Calculated properties

Within scalar-relativistic LDA, an isolated pair of neutral Ne and P atoms (lowest electronic state found, relative to the separate atoms) (remark: not checked against measurements) is found to have a two-body interaction energy at 2.4 Å separation of 0.234 eV, a two-body interaction energy at 2.6 Å separation of 0.078 eV, a two-body interaction energy at 2.8 Å separation of 0.008 eV and a two-body interaction energy at 3 Å separation of -0.019 eV.